Q: What does HSE06 hybrid DFT give for a Hf(i) center in diamond cubic Si (space group Fd-3m, #227) (charge 0, spin 1, about C3v symmetry, nucleus: Si with 4 Si at 2.31 to 2.36 Å, 4.83 Å from the atom with the most spin, mean of 3 alike) (remark: the ground state is unsure; sensitive to the k-mesh)?
A: The net unpaired spin inside the atomic Voronoi polyhedron is 0.012 electrons, the s-orbital spin population in the atom's PAW sphere is 0.003 electrons, the site-projected net spin of p character (PAW sphere) is 0.001 electrons and the d-orbital spin population in the atom's PAW sphere is 0.002 electrons.

Task: estimate the HSE06 hybrid DFT result for a W(Hf) center in monoclinic HfO2 (charge -2, spin 1, about C1 symmetry, nucleus: Hf with 7 O at 2.01 to 2.27 Å, 3.19 Å from the atom with the most spin) (remark: this charge is never the stable one).
Answer: net unpaired spin inside the atomic Voronoi polyhedron 0.001 electrons and s-orbital spin population in the atom's PAW sphere 0.001 electrons

Q: What does HSE06 hybrid DFT give for a Si(i) center in 3C-SiC (3C polytype, charge +1, spin 1/2, about Cs symmetry, nucleus: Si with 3 C at 1.75 to 1.95 Å and 4 Si at 2.14 to 2.48 Å, part of the defect and with the most spin) (remark: this charge is never the stable one; the state is in doubt)?
A: The net unpaired spin inside the atomic Voronoi polyhedron is 0.334 electrons, the s-orbital spin population in the atom's PAW sphere is 0.064 electrons, the site-projected net spin of p character (PAW sphere) is 0.145 electrons and the d-orbital spin population in the atom's PAW sphere is 0.007 electrons.

Task: estimate the HSE06 hybrid DFT result for a Zn(Si) center in beta-Si3N4 (space group P63/m, #176) (charge 0, spin 1, about Cs symmetry, nucleus: Si with 4 N at 1.66 to 1.76 Å, 3.52 Å from the atom with the most spin, mean of 2 alike).
Answer: net unpaired spin inside the atomic Voronoi polyhedron 0.001 electrons, s-orbital spin population in the atom's PAW sphere -0.001 electrons, site-projected net spin of p character (PAW sphere) -0.001 electrons and d-orbital spin population in the atom's PAW sphere 0.002 electrons

Q: What does PBEsol on HSE06 geometries give for a H(i) center in zinc-blende SiGe (an ordered alloy, charge 0, spin 1/2, about C3v symmetry, nucleus: Ge with 4 Si at 2.38 to 2.41 Å and 1 H at 2.69 Å, 3.86 Å from the atom with the most spin, mean of 3 alike) (remark: this charge is never the stable one; probably depends on the cell's size; sensitive to the k-mesh)?
A: The net unpaired spin inside the atomic Voronoi polyhedron is 0.013 electrons.

Task: estimate the r²SCAN on HSE06 geometries result for C on Si's site next to Ga on Si's site in alpha-quartz SiO2 (space group P3221) (charge 0, spin 1/2, about C1 symmetry, nucleus: C with 3 O at 1.23 to 1.31 Å, part of the defect, 2.56 Å from the atom with the most spin).
Answer: net unpaired spin inside the atomic Voronoi polyhedron -0.001 electrons

Q: What does HSE06 hybrid DFT give for La on Hf's site in HfZrO4 (space group Pc) (polar orthorhombic phase, Hf and Zr in alternate (001) planes, charge 0, spin 1/2, about C1 symmetry, nucleus: La with 8 O at 2.22 to 3.03 Å, part of the defect, 4.7 Å from the atom with the most spin) (remark: a lower, rearranged state exists; the defect's images may have set the spin's place)?
A: The net unpaired spin inside the atomic Voronoi polyhedron is 0.010 electrons, the s-orbital spin population in the atom's PAW sphere is 0.001 electrons, the site-projected net spin of p character (PAW sphere) is 0.007 electrons and the f-orbital spin population in the atom's PAW sphere is 0.002 electrons.